First-principles data

hydroxylated monoclinic HfO2(-111), with 2.3 terminal OH and 2.3 bridging OH per nm², C atom (in C9H21O3Ti; bonded to 3 H and C; one of 6 alike) of the adsorbed product of the step O-H* + Ti(OiPr)4 → O-Ti(OiPr)3* + iPrOH, coverage 0.76 per nm² by r²SCAN ΔSCF on r²SCAN+rVV10 geometries (remark: not checked against measurements; the product may have lower forms) → core-level C 1s binding-energy shift (relative to C bonded to 3 H and C in gaseous Ti(OiPr)4) -0.34 eV, initial-state part of the C 1s shift (relative to C bonded to 3 H and C in gaseous Ti(OiPr)4) 0.57 eV
Ge, defect pair of a substitutional boron dopant and a substitutional bismuth dopant (B_Ge–Bi_Ge), 0 charge state, lattice parameters fixed at experimental values by r²SCAN → mean Bader charge on 3 Ge atoms at 2.7 Å from the defect centre 0.12 e, mean Bader charge on 3 Ge atoms at 3.4 Å from the defect centre -0.03 e, mean Bader charge on 5 Ge atoms at 4.0 Å from the defect centre -0.01 e, mean Bader charge on 3 Ge atoms at 4.8 Å from the defect centre -0.01 e, Bader charge on a single Ge atom at 5.3 Å from the defect centre 0.00 e, Bader charge on a single Ge atom at 5.6 Å from the defect centre 0.00 e